Simulation summary

Calculations on a Ga atom (bonded to 4 O; 2.69 Å from the defect) at an O vacancy (charge 0; the missing O was bonded to 3 Ga; nearest metals Ga at 1.4 Å, Ga at 1.9 Å, Ga at 2.7 Å, Zn at 3.2 Å and Ga at 3.5 Å) in amorphous Ga-Zn oxide (Ga:Zn = 2:1) with HSE06 on r²SCAN geometries (remark: such values missed their lab check; a learned potential made the glass) yield a quadrupole coupling C_Q of ⁷¹Ga of 44.3 MHz.
Calculations on a Ga atom (with a share of the trapped electrons; neighbours O at 1.88, 1.95, 2.03 and 2.09 Å; nearest metal Ga at 2.41 Å; 2.56 Å from the defect) at interstitial H (charge -1; as a hydroxyl; nearest metals Ga at 2.4 Å, Ga at 2.6 Å, Ga at 2.7 Å, Zn at 3.0 Å and Ga at 3.2 Å) in amorphous Ga-Zn oxide (Ga:Zn = 5:1) with LAK on r²SCAN geometries (remark: such values missed their lab check; a learned potential made the glass; metals trap two of the electrons) yield a quadrupole coupling C_Q of ⁷¹Ga of -33.7 MHz and a field-gradient asymmetry η of 0.18.
With HSE06 on r²SCAN geometries, we obtain for a Ga atom (bonded to 4 O; 3.63 Å from the defect) at interstitial H (charge -1; as H on metal; nearest metals Zn at 1.6 Å, Zn at 1.7 Å, Zn at 2.9 Å, Zn at 3.1 Å and Ga at 3.2 Å) in amorphous gallium-zinc oxide (1:2 Ga:Zn) (remark: such values missed their lab check; a learned potential made the glass; usually not the lowest form at this charge) a quadrupole coupling C_Q of ⁷¹Ga of 5.8 MHz.
Calculations on a Ga atom (bonded to 4 O and 1 H; to 5 O without the defect; 1.72 Å from the defect) at an O vacancy with one H 3.6 Å away (charge -1; as H on metal; the missing O was bonded to 1 In and 2 Ga; the metals nearest to the vacant site are In at 1.5 Å, Ga at 1.7 Å, In at 2.5 Å, Ga at 3.0 Å and Ga at 3.3 Å) in amorphous In-Ga oxide (In:Ga = 1:2) with HSE06 on r²SCAN geometries (remark: such values missed their lab check; a learned potential made the glass; metals trap two of the electrons, and in HSE06 such forms are almost never as stable as charge +1) yield a quadrupole coupling C_Q of ⁷¹Ga of 13.5 MHz.
With DFT-r2SCAN, we obtain for a Ga atom (bonded to 5 O; 3.68 Å from the defect) at an O vacancy holding one H (charge -1; as H on metal; the missing O was bonded to 1 In and 2 Ga; nearest metals Ga at 1.7 Å, In at 1.9 Å, Ga at 2.1 Å, Ga at 3.1 Å and Ga at 3.6 Å) in amorphous indium-gallium oxide (1:5 In:Ga) (remark: such values missed their lab check; a learned potential made the glass; metals trap two of the electrons, and in HSE06 such forms are almost never as stable as charge +1) a quadrupole coupling C_Q of ⁷¹Ga of -12.5 MHz and a field-gradient asymmetry η of 0.78.
With DFT-r2SCAN, we obtain for a Ga atom (bonded to 4 O at 1.79 to 1.88 Å) in amorphous 1:4:1 indium-gallium-zinc oxide (quenched, defect-free, sample ID 4) (remark: such values missed their lab check; a learned potential made the glass) a quadrupole coupling C_Q of ⁷¹Ga of -19.5 MHz and a field-gradient asymmetry η of 0.47.
With LAK on r²SCAN geometries, we obtain for a Ga atom (bonded to 4 O; 3.71 Å from the defect) at an O vacancy holding one H (charge +1; as H on metal; the missing O was bonded to 3 Ga; nearest metals Ga at 1.9 Å, Ga at 2.1 Å, Ga at 2.1 Å, Ga at 3.0 Å and Ga at 3.2 Å) in glassy Ga2O3 (remark: such values missed their lab check; a learned potential made the glass; the sign means little, as η is near 1) a quadrupole coupling C_Q of ⁷¹Ga of 21.8 MHz.
Calculations on a Ga atom (bonded to 4 O; 3.66 Å from the defect) at an O vacancy holding one H (charge -1; as H on metal; the missing O was bonded to 1 Ga and 3 Zn; nearest metals Zn at 1.9 Å, Zn at 2.0 Å, Ga at 2.1 Å, Zn at 2.7 Å and Ga at 2.8 Å) in amorphous In-Ga-Zn oxide (In:Ga:Zn = 1:3:6) with DFT-r2SCAN (remark: such values missed their lab check; a learned potential made the glass; metals trap two of the electrons, and in HSE06 such forms are almost never as stable as charge +1) yield a quadrupole coupling C_Q of ⁷¹Ga of 15.2 MHz and a field-gradient asymmetry η of 0.16.